SiHCl3 adsorbed on hydroxylated anatase TiO2(001), with 4.7 terminal OH per nm², coverage 0.78 per nm², intact; r2SCAN+rVV10 (remark: not checked against measurements; distant slab atoms move, so it may depend on the cell's size; the real surface's reconstruction is left out); electronic adsorption energy ΔE_ads, exothermic negative -0.86 eV
gaseous InMe3(OMe2), name: (dimethyl ether)trimethylindium; binary-encounter-Bethe (BEB) theory on Hartree-Fock orbitals with an ωB97M-V threshold (remark: not checked against measurements); maximum of the total ionization cross section σ_ion(E) for electron collisions 20.7 Å²; peak position of the electron-impact ionization cross section 76 eV
CoSi in P213, Si on Co's site; LAK + defect scattering theory (remark: not checked against measurements; only the initial slope, as a whole at.% may add far less; may not be converged with the cell's size); Δρ_0/c in the dilute limit 3670 μΩ cm per at.%
amorphous InGaZnO4 of low density (5.53 g/cm³), In atom (with a share of the trapped electrons; neighbours O at 2.08, 2.18 and 2.18 Å; nearest metal In at 2.87 Å; 2.18 Å from the defect) at an O vacancy (charge 0; the missing O was bonded to 3 In and 1 Ga; nearest metals In at 2.2 Å, Ga at 2.2 Å, In at 2.4 Å, In at 2.8 Å and In at 3.0 Å); LAK ΔSCF on r2SCAN geometries (remark: not checked against measurements; a learned potential made the glass); XPS chemical shift ΔE_b of the In 3d level relative to its mean in the defect-free film 0.59 eV
amorphous In-Ga-Zn oxide (In:Ga:Zn = 1:1:2), O atom (neighbours Ga at 1.82 Å (which has 4 O), Zn at 1.94 Å (4 O), In at 2.10 Å (5 O)), defect-free, quenched sample 2, 1 eV broadening, energy scale calibrated to ZnO's measured peak; r2SCAN with a full core hole (remark: not checked against measurements; a learned potential made the glass); O K-edge absorption intensity at the top of peak 1 of 2 (as a cross section) 1.00 Mb; σ_peak (O K-edge, 2nd of 2 peaks) 0.54 Mb
non-crystalline In–Ga–Zn oxide with [In]:[Ga]:[Zn] = 4:2:3, O atom (bonded to 1 In, 2 Ga and 1 Zn; 3.42 Å from the defect) at an O vacancy holding one H (charge +1; as H on metal; the missing O was bonded to 2 In and 1 Ga; nearest metals Ga at 1.6 Å, In at 2.1 Å, In at 2.9 Å, In at 3.1 Å and Ga at 3.2 Å); r²SCAN (remark: such values missed their lab check; a learned potential made the glass); ¹⁷O quadrupolar coupling constant C_Q 1.85 MHz; quadrupole asymmetry parameter η 0.80
hydroxylated monoclinic HfO₂ (1̄11) facet with 2.3 terminal OH and 2.3 μ-OH groups per nm², N atom (in C6H18N3Zr; bonded to 2 C and Zr) of the adsorbed product of the step O-H* + Zr(NMe2)4 → O-Zr(NMe2)3* + HNMe2, coverage 0.76 per nm²; r2SCAN+rVV10 (remark: the product may have lower forms); min. N-C bond distance 1.44 Å; d_max(N–C) 1.46 Å; nitrogen–zirconium bond length 2.08 Å; height above the topmost non-hydrogen atom of the adsorbate-free surface 2.9 Å
non-crystalline In–Ga–Zn oxide with [In]:[Ga]:[Zn] = 2:1:1, O atom (bonded to 3 In and 1 Ga at 1.91 to 2.51 Å), defect-free, quenched sample 2; r²SCAN (remark: such values missed their lab check; a learned potential made the glass); ¹⁷O quadrupolar coupling constant C_Q -2.65 MHz; quadrupole asymmetry parameter η 0.89
an isolated pair of neutral Sc and Lu atoms, lowest electronic state found, spin-unrestricted; scalar-relativistic r2SCAN; ⟨S²⟩ value at R = 1.3 Å 6.01; ⟨S²⟩ value at R = 1.4 Å 6.01; ⟨S²⟩ value at R = 1.5 Å 6.01; ⟨S²⟩ value at R = 1.6 Å 6.02; ⟨S²⟩ value at R = 1.8 Å 6.02; ⟨S²⟩ value at R = 2 Å 6.05
Sn substituting for Al at the Σ5 (310)[001] symmetric tilt grain boundary in CsCl-type NiAl, 1.29 solute atoms per nm²; LAK + Landauer transport (remark: the same calculation in r2SCAN missed its lab check on pure metals' clean boundaries; may not be converged); change in specific resistance relative to the clean grain boundary 0.044 fΩ m²; resistance-area product 0.639 fΩ m²; mean electron reflectance 38.9 %; specific Landauer conductance (per unit area) 0.6093 ×10¹⁵ S/m²
Ge–O bond cleavage in GeF₃-OGe(OH)₃ (a cluster model of GeO₂) by HF in aqueous solution, 3 further explicit waters, etchant at 1 mol/L, associative path; ωB97M-V/SMD//B3LYP-D4 (remark: this method missed its lab check; no saddle was found, so a constrained structure stands in for it); electronic energy ΔE of transition state 1 (hydrogen transfer and Ge–F bond formation) referenced to the free reactants -42.4 kJ/mol
BN in F-43m, O on N's site, charge 0, spin 1/2, about Td symmetry, nucleus: N with 4 B at 1.56 to 1.57 Å, 2.98 Å from the atom with the most spin, mean of 6 alike; r2SCAN on HSE06 geometries (remark: this charge is never the stable one; may not be the lowest state of this charge; not fully relaxed; the cell is far too small for this state; in a test radical the isotropic part was over 25% off the all-electron value); isotropic ¹⁴N hfcc 14.0 MHz; ¹⁴N anisotropic hyperfine constant b (A∥ = a + 2b) -0.02 MHz
lead monoselenide (PbSe) in Fm3̄m, coherent twin boundary through the anions on (111), repeated every 28 Å; TASK on r2SCAN geometries (remark: not checked against measurements); calculated narrowing of the energy gap E_g 0.084 eV; valence-band offset relative to the perfect crystal (positive when the edge is higher) 0.028 eV; ΔE_c relative to the perfect crystal (positive = higher in energy) -0.056 eV
elemental ruthenium (Ru) in P6₃/mmc, cleavage through a sheet of Ca on Ru sites in the (0001) plane, 3.95 Ca per nm² or 1 per 4 primitive cells of the plane, neutral cell, cut between atomic planes 2.13 Å apart; RPBE on rescaled r2SCAN geometries (remark: not checked against measurements); change in rigid work of separation per Ca atom relative to the pure crystal -1.46 eV; maximum traction under rigid separation (estimated at the r2SCAN peak-traction opening) 27.5 GPa; estimated change in peak cohesive stress (σ_max − σ_max,pure)/σ_max,pure at the r2SCAN peak-traction opening -21.2 %
amorphous In2O3, In atom (bonded to 6 O; 3.84 Å from the defect) at an O vacancy holding one H (charge +1; as H on metal; the missing O was bonded to 3 In; nearest metals In at 1.9 Å, In at 2.3 Å, In at 2.4 Å, In at 3.4 Å and In at 4.0 Å); HSE06 on r2SCAN geometries (remark: such values missed their lab check, which had only other elements; a learned potential made the glass); ¹¹⁵In C_Q -205 MHz
Mo(110) with adsorbed MoOBr; optB88-vdW//rev-vdW-DF2 (remark: the same calculation in rev-vdW-DF2 missed its lab check on binding energies); free energy of adsorption with harmonic vibrational contributions at 200 °C and 10 Pa -4.55 eV; free energy of adsorption with harmonic vibrational contributions at 300 °C and 10 Pa -4.25 eV; free energy of adsorption with harmonic vibrational contributions at 400 °C and 10 Pa -3.95 eV
a free-standing (001) film of 6 cation layers cut from polar orthorhombic (Pca21) Hf0.5Zr0.5O2, polar axis c, Hf and Zr in alternate planes, 1×2 cell, with 2 × (OH⁻ added on the positive face and H⁺ added on the negative face), doped with 1 Si for Hf per 53 Å² cell, dopants in the outermost cation layer at the polarization's positive face; r2SCAN on r2SCAN+rVV10 geometries (remark: not checked against measurements); Si dopant formation energy with α-cristobalite as the source and m-HfO₂ as the sink 0.184 eV per Si
single Ta_Rh defect on a site 0.7 Å under the stepped (211) surface of Rh; rev-vdW-DF2; height h of Ta above the top atoms of the bare surface -0.70 Å; off-site displacement of Ta 0.05 Å; minimum Ta–Rh interatomic distance 2.60 Å; Bader effective charge of Ta 1.35 e; greatest distance moved by a host atom 0.05 Å
the gas-phase dissociative electron attachment e⁻ + NiCp(allyl) → NiCp + allyl⁻; PBE0-D3(BJ)//ωB97X-D3(BJ) (remark: not checked against measurements); E_th (thermochemical, 0 K) 2.48 eV
the gas-phase reaction WO2Cl → WO2 + Cl; PBE0-D3(BJ); molar enthalpy of reaction at 298 K 474.3 kJ/mol; entropy change of the reaction at 298 K and 1 bar 110 J/(mol K)
gold (Au) in Fm3̄m, inclusion of four hexagonally stacked layers on (111), both faces together; RPBE on r2SCAN geometries (remark: not checked against measurements); planar fault energy 51.5 mJ/m²
Sn₄Zn₂Li₃ in P6₃/mmc, r2SCAN structure; LAK + Boltzmann transport with a constant mean free path (remark: the same calculation in r2SCAN missed its lab check); low-field ordinary Hall constant at 295 K for a field applied along the a direction (positive if hole-like) 11.5 ×10⁻¹⁰ m³/C; low-field ordinary Hall coefficient R_H at 295 K for B ∥ c 13.7 ×10⁻¹⁰ m³/C; direction-averaged initial slope dρ_H/dB of the ordinary Hall resistivity at 295 K (negative if electron-like) 12.2 ×10⁻¹⁰ m³/C
wurtzite GaN doped with Ti (18.8% of cation sites), charge-compensated by cation vacancies (6.25% of cation sites), stress-free, one quasi-random Ga36Ti9N48 cell; r²SCAN (remark: not checked against measurements); piezoelectrically stiffened longitudinal sound velocity along the c axis 7.51 km/s
gas-phase dissociative ionization e⁻ + MoCp2Br2 → MoCpBr2 + Cp⁺ + 2 e⁻; B2GP-PLYP-D3(BJ)//ωB97X-D3(BJ) (remark: not checked against measurements); E_th (thermochemical, 0 K) 11.44 eV
amorphous SiO₂ with 4.1 OH groups per square nanometer, reaction O-H* + (O)2GaMe* → (O)3Ga* + CH4 (later ligand exchange; following O-H* + GaMe3 → O-GaMe2* + CH4 and then O-H* + O-GaMe2* → (O)2GaMe* + CH4; the grafted Ga is bonded to two O of the surface), 1.45 nm² cell; transition-state theory on RPBE//r2SCAN+rVV10 (remark: r2SCAN+rVV10 missed its lab check on barriers; may be largely strain; one patch of a glass that a learned potential made); log10 k (k in s⁻¹) at 100 °C -16.8; log10 k (k in s⁻¹) at 200 °C -10.7; log10 k (k in s⁻¹) at 300 °C -6.7; log10 k (k in s⁻¹) at 400 °C -3.9
otherwise H-covered Si(001)-2×1, with its top three layers of Ge, reaction Cl* + H* → HCl(g) (recombinative desorption) at the two atoms of one dimer (Ge-Cl and Ge-H), 2.36 nm² cell; RPBE//r2SCAN+rVV10 (remark: not checked against measurements); reaction energy with products at infinite separation 1.38 eV; ΔE_rxn (adsorbed products, before desorption) 1.41 eV; energy cost of desorbing the gaseous product from the surface -0.03 eV
additional cobalt atom in the amorphous GeSe₂ matrix, charge +1, mean over cells; PBEsol on r2SCAN geometries (remark: not checked against measurements; a learned potential made the glass; the guest binds to a flaw of the glass in some cells); activation barrier for moving 10 Å from the ground-state site 1.33 eV
monoclinic zirconium oxide, interstitial O neighboring interstitial O (Oᵢ–Oᵢ), charge +1, spin 1/2, about C1 symmetry, nucleus: O with 1 O at 1.36 Å and 3 Zr at 2.20 to 2.39 Å, 1.36 Å from the atom with the most spin; r2SCAN on HSE06 geometries (remark: in a test radical the isotropic part was over 25% off the all-electron value); ¹⁷O isotropic hyperfine coupling constant -24.9 MHz; ¹⁷O anisotropic hfi parameter (A∥ − a)/2 -31.1 MHz
diamond cubic elemental silicon, Tc interstitial (Tcᵢ), charge -1, spin 1, about Td symmetry, nucleus: Si with 4 Si at 2.35 to 2.36 Å, 4.49 Å from the atom with the most spin, mean of 12 alike; HSE06 (remark: sensitive to the k-mesh; the isotropic part lacks core polarization); ²⁹Si isotropic hyperfine coupling constant -11.7 MHz; ²⁹Si anisotropic HFCC A_aniso (A∥ = A_iso + 2A_aniso) -0.37 MHz
SiCl₂I₂(a) → SiCl₂I(a) + I(a) on the Si-terminated (110) face of Mo₃Si; harmonic transition-state theory on rev-vdW-DF2 (remark: this method missed its lab check on barriers; the barrier may be too low, as DFT didn't follow the whole path; the saddle is mainly another motion than the bond's breaking); lg(k_fwd/s⁻¹) at 200 °C 9.2; lg(k_fwd/s⁻¹) at 300 °C 9.8; lg(k_fwd/s⁻¹) at 400 °C 10.2; log10 of the backward rate constant in site⁻¹ s⁻¹ at 300 °C and unit coverages 5.6; log10 of the reactive sticking probability at 300 °C 0.0
the aqueous cleavage of the Si-N bond of Si(OH)3-NHCH3 (a cluster model of SiCN) by HF with H3O⁺, 3 further explicit waters, etchant at 1 mol/L, its parts already together, associative path; r2SCAN-D4/SMD//B3LYP-D4 (remark: this method missed its lab check); free energy of the pre-reaction complex with respect to the isolated reactants at 25 °C -39.7 kJ/mol; activation free energy ΔG‡ from the isolated reactants to TS1 at 25 °C (H transfer with formation of the Si-F bond) -22.9 kJ/mol; Gibbs free energy change for forming the intermediate adduct from the separated reactants at 25 °C -71.9 kJ/mol; ΔG_TS2 (Si-N breaking + H transfer, T = 25 °C, relative to the free reactants) -35.0 kJ/mol; ΔG(separated reactants → product complex) at 25 °C -122.8 kJ/mol
a free-standing (001) film of 6 cation layers cut from tetragonal (P42/nmc) Hf0.5Zr0.5O2, indexed on a 3.6 × 3.6 × 5.2 Å cell, Hf and Zr in alternate planes, in-plane lattice relaxed, with areas as cut, bare; r2SCAN+rVV10 (remark: not checked against measurements; the film left that phase as it relaxed, and what it became depends on the search); ⟨d_bond⟩ in cation layer 1 from the surface (both faces averaged) 2.068 Å; ⟨d_bond⟩ in cation layer 2 from the surface (both faces averaged) 2.119 Å; ⟨d_bond⟩ in cation layer 3 from the surface (both faces averaged) 2.132 Å